When amorphous indium hafnium zinc oxide (In:Hf:Zn = 3:1:2 in atomic ratio) with interstitial hydrogen (number of atoms: 145, sample index: 1) is calculated with r²SCAN (remark: a learned potential made the glass; not checked against measurements), the site-averaged energy over all O sites above the lowest-energy form found, q = +1 is 0.76 eV and the standard deviation of the energy distribution over all O sites, +1 charge state is 0.33 eV.